LaLuO3 [P-6m2] by DFT (LDA) (remark: doubtful: it includes the strain energy of another functional's geometry) => energy of formation -3.57 eV per atom
Zr3NbGa2C2 [P3m1] by DFT (r2SCAN) => energy of formation -0.80 eV per atom
Ba2YZrO6 [C2/m] by DFT (PBEsol) => energy of formation -3.09 eV per atom
Hf2AgNi3Al2 [P-4m2] by optB86b-vdW => energy of formation -0.49 eV per atom
Hf2LiIn [P4/mmm] by DFT (PBEsol) => energy of formation 0.08 eV per atom
Ga4NAs2Sb [I-4] by BEEF-vdW => energy of formation -0.15 eV per atom
ZnAl2SiP4 [I-42m] by DFT (r2SCAN) => energy of formation -0.57 eV per atom
Ca2SbBr [R-3m] by DFT (LDA) (remark: doubtful: it includes the strain energy of another functional's geometry) => energy of formation -1.52 eV per atom